| compound | symmetry | functional | result |
|---|---|---|---|
| C16H22CdN4O8 | P-1 | r2SCAN+rVV10 | shortest H–O bond length 0.97 Å; shortest H–C bond length 1.08 Å; shortest C–O bond length 1.25 Å; shortest N–C bond length 1.29 Å; smallest carbon–carbon separation d_min 1.39 Å; shortest N–Cd bond length 2.32 Å |
| Al2 B2 Fe5 Si1 | Pm, #6 | r2SCAN meta-GGA | shortest Fe–B bond length 2.02 Å; shortest Fe–Si bond length 2.27 Å; shortest Al–B bond length 2.39 Å |
| Co3 La8 Pt2 | C2/m, #12 | r2SCAN meta-GGA | shortest La–Co bond length 2.67 Å; shortest La–Pt bond length 3.01 Å |
| La3 Mg1 Zn2 | P4/mmm, #123 | r2SCAN meta-GGA | shortest La–Zn bond length 3.20 Å; shortest La–Mg bond length 3.48 Å |
| C1 Dy3 In1 | Pm-3m, #221 | r2SCAN meta-GGA | shortest Dy–C bond length 2.45 Å; shortest Dy–In bond length 3.47 Å |
| Rh5 V4 Zn1 | P4/mmm, #123 | r2SCAN meta-GGA | shortest V–Rh bond length 2.56 Å; shortest Rh–Zn bond length 2.64 Å |
| Ce1 O7 Pa2 | R-3m, #166 | r2SCAN meta-GGA | shortest Pa–O bond length 2.09 Å; shortest Ce–O bond length 2.31 Å |
| Al1 Ga8 Pt6 | R-3, #148 | r2SCAN meta-GGA | shortest Pt–Ga bond length 2.50 Å; shortest Pt–Al bond length 2.59 Å |
| B3 Co7 Ho2 | P6/mmm, #191 | r2SCAN meta-GGA | shortest Co–B bond length 2.04 Å; smallest cobalt–cobalt separation d_min 2.41 Å; shortest Ho–Co bond length 2.86 Å |
| K4Na2SbAs | P-6m2 | r2SCAN+rVV10 | shortest Na–As bond length 3.15 Å; shortest Na–Sb bond length 3.15 Å; smallest potassium–potassium separation d_min 3.38 Å; shortest K–As bond length 3.50 Å |
| NaTl3Np2Te6 | C2/m | r2SCAN+rVV10 | shortest Np–Te bond length 3.04 Å; shortest Na–Te bond length 3.19 Å; shortest Tl–Te bond length 3.36 Å |
| monoclinic Gd2WO6 | - | r2SCAN meta-GGA | shortest W–O bond length 1.80 Å; shortest Gd–O bond length 2.21 Å |
| Cu1 Ni4 Pt15 | P4/mmm, #123 | r2SCAN meta-GGA | shortest Ni–Pt bond length 2.71 Å; shortest Pt–Cu bond length 2.72 Å; smallest platinum–platinum separation d_min 2.72 Å |
| Cl6 Co1 Tc1 | C2/m, #12 | r2SCAN+U+rVV10 | shortest Tc–Cl bond length 2.36 Å; shortest Co–Cl bond length 2.43 Å |
| PdTeSe | P21/m | r2SCAN meta-GGA | shortest Pd–Se bond length 2.57 Å; shortest Pd–Te bond length 2.65 Å |
| Hf3Ti | P63/mmc | r2SCAN meta-GGA | shortest Hf–Ti bond length 3.04 Å |
| Cu1 Li1 O4 Pt1 | Imma, #74 | r2SCAN+U | shortest Cu–O bond length 1.92 Å; shortest Li–O bond length 1.96 Å; shortest Pt–O bond length 1.99 Å |
| V4Rh5In | P4/mmm | r2SCAN meta-GGA | shortest V–Rh bond length 2.58 Å; smallest indium–indium separation d_min 2.81 Å |
| Li2 Mg6 Pd1 | P-3m1, #164 | r2SCAN meta-GGA | shortest Mg–Pd bond length 2.72 Å; shortest Li–Mg bond length 2.76 Å; smallest magnesium–magnesium separation d_min 2.89 Å |
| Cu1 Rh9 Ta2 | P4/mmm, #123 | r2SCAN meta-GGA | shortest Ta–Rh bond length 2.68 Å; shortest Rh–Cu bond length 2.69 Å; smallest rhodium–rhodium separation d_min 2.69 Å |
| Cd1 O3 Se1 | P2_1/c, #14 | r2SCAN meta-GGA | shortest Se–O bond length 1.69 Å; shortest Cd–O bond length 2.27 Å |
| As2 Ni1 Zr6 | P-62m, #189 | r2SCAN meta-GGA | shortest Zr–Ni bond length 2.59 Å; shortest Zr–As bond length 2.87 Å |
| Cr5 V3 | P4/mmm, #123 | r2SCAN meta-GGA | smallest chromium–chromium separation d_min 2.52 Å; shortest V–Cr bond length 2.53 Å |
| Au1 Ga4 Sc5 | P4/mmm, #123 | r2SCAN meta-GGA | shortest Sc–Ga bond length 2.89 Å; shortest Sc–Au bond length 2.92 Å |